Simulation summary

Compound & Case & Theory & min. d(S–Cu), adsorbate S to surface Cu [Å] \\
\hline
ethyl mercaptan adsorbed on the clean (110) surface of copper & coverage 0.93 per nm², intact & vdW-DF2 & 2.42 \\